First-principles data

Task: estimate the r²SCAN result for IrRu5 (#65) (-1% isotropic strain within the (001) plane).
Answer: volume 13.6 Å³/atom